Calculated properties

As substituting for Si at the coincidence interface of B20 CoSi(001) with Ta-terminated WC-type TaN(0001), one solute atom per 1.54 nm², matched at 8:21 surface cells, rotated by 0°, TaN strained by -0.5% and -1.5% by RPBE (remark: not checked against measurements; an idealized interface, with no sites tried inside the TaN; the interface was relaxed in a higher electronic state) => solute binding energy at the most stable site relative to a substitutional site in bulk CoSi, negative if bound -0.61 eV
Co on the Si sublattice at the coincidence-site interface of B20 CoSi(001) and O-terminated α-quartz SiO₂(0001), substituting for Si 1.7 Å from the interface plane, one antisite atom per 1.54 nm², matched at 8:7 surface cells, rotated by 0°, SiO2 strained by 2.9% and 1.8% by r2SCAN (remark: not checked against measurements; an idealized interface, with no sites tried inside the SiO2; the partner has distorted; the host has moments that may be an artifact; the interface was relaxed in a higher electronic state) => ΔE_seg from a substitutional site in bulk CoSi (negative = attractive) -0.93 eV